Calculated properties

At the HSE06+D3(BJ) level, C14H4Br6N4 (P-1) shows a calculated minimum direct band gap of 3.059 eV, a Voigt–Reuss–Hill shear modulus of 6.49 GPa, an E_VRH of 16.50 GPa and a polycrystalline Poisson's ratio ν (Hill average) of 0.271. At the r2SCAN level, La2Y3LuO9 (P3m1) shows a calculated minimum direct band gap of 4.562 eV.